DFT results

Ru(tmm)(CO)3 adsorbed on Ru(0001) precovered with 10.1 O per nm², 1.59 nm² cell, tmm: trimethylenemethane by rev-vdW-DF2 -> shortest Ru-Ru bond length at the adsorbate/surface interface 2.78 angstrom, minimum adsorbate–surface C–Ru distance 2.01 angstrom, longest Ru-C bond length in the adsorbate 2.51 angstrom, longest C-C bond length in the adsorbate 1.45 angstrom, longest C-O bond length in the adsorbate 1.18 angstrom